Simulation summary

* WPt4Pd [Pmmm]: GGA-PBEsol density of states N(E) averaged over approximately EF ± 0.4 eV 0.886 states/eV per atom
* Pb3ZnSn2Te6 [Amm2], on the lattice of Pb3CdSn2Te6: rev-vdW-DF2 density of states N(E) averaged over approximately EF ± 0.4 eV 0.184 states/eV per atom
* Y6AlGaCN [F-43m]: DFT-LDA density of states N(E) averaged over approximately EF ± 0.4 eV 0.318 states/eV per atom, enthalpy of mixing ΔH_mix from the Fm-3m end members Y6AlGaN2 and Y6AlGaC2 -9.555 meV/atom
* LiRh6Si4 [P-6m2]: HSE06 hybrid DFT density of states N(E) averaged over approximately EF ± 0.4 eV 0.289 states/eV per atom
* ZrSc7As4 [I-42m]: HSE06 hybrid DFT density of states N(E) averaged over approximately EF ± 0.4 eV 0.528 states/eV per atom
* HfTiGeSi3 [C2]: GGA-PBEsol density of states N(E) averaged over approximately EF ± 0.4 eV 0.341 states/eV per atom
* MgInGa4S8 [F-43m]: MVS density of states N(E) averaged over approximately EF ± 0.4 eV 0.175 states/eV per atom
* FeCoB [Ima2]: GGA-PBEsol density of states N(E) averaged over approximately EF ± 0.4 eV 0.825 states/eV per atom, spin polarisation near the Fermi level -32.29 %, arithmetic mean of the Voigt and Reuss shear moduli 137.3 GPa, E_VRH 353.6 GPa, frequency of the highest optical mode at Γ in the computed cell 561.8 1/cm, largest on-site spin moment 1.953 μ_B